Task: estimate the r²SCAN result for La on Hf's site in a stack of monoclinic HfO2(010) between TiN(001) electrodes (10.6 Å from the electrode's outer plane at interface 1, in the monoclinic HfO2, at a site bonded to 7 O, 9.4×10¹³ per cm²) (remark: one site in one model; not checked against measurements).
Answer: formation energy at the electrode Fermi level, referenced to dhcp La and hcp Hf 0.83 eV

Task: estimate the GGA-PBEsol result for wurtzite Al0.75Sc0.25N with Y on 8.33% of the cation sites ((0001) film at -2% biaxial strain, one quasi-random Al32Sc12Y4N48 cell, single domain) (remark: not checked against measurements).
Answer: elastic modulus C11 291 GPa, elastic modulus C12 160 GPa, elastic modulus C13 129 GPa, elastic modulus C33 240 GPa and elastic modulus C44 75 GPa

Task: estimate the ωB97X-D3(BJ) result for gaseous Co(CO)2(NO)(N2) (name: dicarbonyl(dinitrogen)(nitrosyl)cobalt).
Answer: zero-point vibrational energy 0.849 eV

Task: estimate the transition-state theory on optB88-vdW//r²SCAN+rVV10 result for the reaction Si-H* + MoO2Cl2 → Si-MoO2Cl* + HCl at a full inhibitor layer of butylphosphonic acid (bound by BuPO3H2 + H* → PC4H10O3* + H2; 5.1 per nm²), less one molecule per cell, on 2×1-reconstructed Si(100) with both atoms of each dimer terminated by one H apiece (1.18 nm² cell, gas at 10 Pa) (remark: not checked against measurements; a higher saddle may lie on the way; from a constrained structure, not a true saddle; the separated products may be too high; the true top may be higher; with estimated vibrations).
Answer: log10 of the site-normalised net rate (s⁻¹) at 250 °C, parallel reactions not considered -19.8, log10 of the site-normalised net rate (s⁻¹) at 400 °C, parallel reactions not considered -15.3 and log10 of the site-normalised net rate (s⁻¹) at 550 °C, parallel reactions not considered -12.4

Task: estimate the transition-state theory on rev-vdW-DF2//r²SCAN+rVV10 result for HCOOH adsorbed on amorphous HfO<sub>2</sub> surface bearing 6.7 OH groups per nm² (1.19 nm² cell) (remark: not checked against measurements; one patch of a glass that a learned potential made).
Answer: activation energy of non-dissociative desorption at 250 °C (Arrhenius) 1.01 eV, log10 of the rate constant for non-dissociative desorption in s⁻¹ at 150 °C 5.2, log10 of the rate constant for non-dissociative desorption in s⁻¹ at 250 °C 7.5, log10 of the rate constant for non-dissociative desorption in s⁻¹ at 350 °C 9.1 and log10 of the rate constant for non-dissociative desorption in s⁻¹ at 450 °C 10.2

Task: estimate the r²SCAN-D4//PBE0-D3(BJ) result for the gas-phase reaction Mo(PhEt)2 → Mo(PhEt) + PhEt (PhEt: ethylbenzene) (remark: not checked against measurements).
Answer: bond dissociation enthalpy (BDE) at 298 K 355.3 kJ/mol

Task: estimate the LAK on r²SCAN geometries result for a Ga atom (neighbours O at 1.86, 1.87 and 1.88 Å; H at 1.62 Å; nearest metal Ga at 3.01 Å; 1.62 Å from the defect) at an O vacancy holding one H (charge -1; as H on metal; the missing O was bonded to 3 Ga; nearest metals Ga at 1.8 Å, Ga at 2.2 Å, Ga at 2.4 Å, Ga at 2.8 Å and Zn at 3.2 Å) in amorphous In-Ga-Zn oxide (In:Ga:Zn = 1:4:1) (remark: such values missed their lab check; a learned potential made the glass; it may ionize in a larger cell; metals trap two of the electrons, and in HSE06 such forms are almost never as stable as charge +1).
Answer: NQCC C_Q for Ga-71 17.7 MHz and electric field gradient asymmetry parameter 0.62

Task: estimate the PBEsol + SOC + Landauer transport result for the bcc W(110) / one sheet of h-BN / bcc W(110) junction (listed from the bottom up, matched at 7:9:7 surface cells, strained by up to 1.6%, each crystal's close-packed rows turned from the last one's by 6° then 6°, taking the sheet's zigzag rows) (remark: the same calculation in r2SCAN missed its lab check on sharp joins of pure metals; an idealized interface; a layer is distorted or partly rebuilt).
Answer: areal resistance 6.80 fΩ m², R̄ 84.1 % and Landauer–Büttiker conductance per unit area 0.1236 ×10¹⁵ S/m²

Task: estimate the B3LYP-D4/C-PCM result for the first intermediate in the aqueous cleavage of the Si-C bond of Si(NH2)3-CH2SiH3 (a cluster model of SiCN) by HF2⁻ (3 further explicit waters, etchant at 1 mol/L, associative path; at this point: adduct).
Answer: length of the Si–C bond to the leaving group 1.889 Å, Si–F distance to the incoming group 1.733 Å and entering group–reaction centre–leaving group bond angle 94 degrees

Q: What does LDA give for monoclinic ZrO<sub>2</sub>, space group P21/c, doped with magnesium (3.12% of cation sites) and containing 1.56% compensating oxygen vacancies (clamped to the polar phase's (001) plane at +2% biaxial strain, in its own lowest orientation, one quasi-random Zr31MgO63 cell) (remark: not checked against measurements)?
A: The average low-frequency dielectric constant at constant strain is 18.9, the ε<sub>zz</sub>(0) at fixed strain, z along the film normal, long and twofold axes perpendicular to z is 21.0, the mean high-frequency relative permittivity is 5.19, the smallest principal component of the clamped static dielectric tensor is 16.2, the intermediate principal component of the static permittivity tensor (clamped) is 19.3 and the maximum principal value of the clamped static dielectric tensor (constant strain) is 21.1.

Q: What does ωB97X-D3(BJ) give for gaseous AsO2Br⁺ (doublet, cation of: bromodioxoarsenic)?
A: The zero-point vibrational energy is 0.175 eV.

Task: estimate the rev-vdW-DF2 result for the decomposition of surface-bound MoH<sub>2</sub> to surface-bound MoH and hydrogen adatom on Mo(321) (remark: this method missed its lab check).
Answer: forward activation barrier from the adsorbed reactant 0.19 eV